amorphous Al2O3 film on amorphous InGaZn4O7, O vacancy with added F (charge +1; 1.0 Å into the amorphous InGaZn4O7 from the interface; nearest its centre are F at 0.0 Å, In at 2.1 Å and In at 2.1 Å) in a stack
functional: PBEsol on HSE06 geometries
remark: atoms' shifts narrowly missed their lab check; one small model of the interface; includes a wider rearrangement of the stack
average initial-state In 3d BE shift due to the defect for 2 atoms 2.1 Å from its center: 0.33 eV
initial-state O 1s BE with the defect minus that without it, for one atom 2.5 Å from the defect center: 0.70 eV
change in O 1s binding energy on introducing the defect (initial-state model, single atom, lower in value of 2 kinds of site 2.6 Å from the defect centre): 0.12 eV
defect-induced initial-state O 1s binding-energy shift for one atom 2.6 Å from the defect center (higher-valued of 2 site types at that distance): 0.77 eV
change in O 1s binding energy on introducing the defect (initial-state model, single atom, lower in value of 2 kinds of site 2.7 Å from the defect centre): -0.02 eV
defect-induced initial-state O 1s binding-energy shift for one atom 2.7 Å from the defect center (higher-valued of 2 site types at that distance): 0.27 eV

zinc blende SiC, (C_Si–H_i) defect complex, 3C polytype, charge +1, C3v symmetry, local vibrational mode: the 2nd highest of 4, 2-fold degenerate
functional: r²SCAN
remark: may lie within the host's longitudinal optical band
ω_harm: 999 cm^-1
harmonic wavenumber for a supercell of 90 lattice sites with single-k-point sampling: 1002 cm^-1
harmonic vibrational frequency of the deuterated defect (H → D): 992 cm^-1
harmonic frequency with ¹³C substituted for ¹²C at the defect C atom: 987 cm^-1

bare C54-TiSi2(001), Cl atom (bonded to Ti of the surface; one of 2 alike) of reacted MoOCl4 (split into Cl2Mo (on Si and Ti), O (on Si and Ti) and 2 × Cl (on Ti)), coverage 0.64 per nm²
functional: RPBE ΔSCF on r²SCAN+rVV10 geometries
remark: not checked against measurements; the thin slab distorts; the surface is metastable, as it has a lower form; other products may be lower
Cl 2p3/2 binding energy shift relative to Cl bonded to Mo in gas-phase MoOCl4 (work function of the adsorbate-free surface added): -4.08 eV

gas-phase addition Mo((CH3)3CN)2Cl2 + NH3 → Mo((CH3)3CNH)((CH3)3CN)(NH2)Cl2
functional: PW6B95-D3(BJ)//ωB97X-D3(BJ)
remark: not checked against measurements
298 K activation enthalpy for the singlet channel measured from the separated-reactant asymptote: 82.8 kJ mol⁻¹

In-Zn-O in the amorphous phase (In:Zn at. ratio 1:1), Zn atom (bonded to 4 O; 3.28 Å from the defect) at an O vacancy (charge +2; the missing O was bonded to 1 In and 3 Zn; nearest metals In at 1.9 Å, Zn at 2.2 Å, Zn at 2.6 Å, Zn at 3.0 Å and Zn at 3.3 Å)
functional: LAK on r²SCAN geometries
remark: such values missed their lab check; a learned potential made the glass; includes a lasting rearrangement of the glass
⁶⁷Zn quadrupole coupling C_Q (eQV_zz/h): 17.1 MHz

perovskite CaTiO3 with 1 K for Ca and 1 Ta for Ti in 8 formula units, one quasi-random cell, stress-free
functional: PBEsol
remark: not checked against measurements; the perovskite cell's tilts and polarity may come from its cation order
total energy relative to the perovskite end members (0.875 CaTiO3 + 0.125 KTaO3): 82.5 meV per formula unit

RuSi (No. 221), under uniaxial strain perpendicular to (100), in-plane lattice parameters fixed
functional: RPBE
remark: not checked against measurements; in r2SCAN an instability sets in before the peak
σ_ideal (uniaxial strain, first true-stress peak): 42.4 GPa
ε_eng at peak tensile stress: 39 %

HfC (Fm-3m), in shear on (001) along [110], other stresses relaxed
functional: RPBE
remark: the same calculation in r2SCAN missed its lab check
ideal shear strength (ISS) taken as the first peak in true stress: 28.9 GPa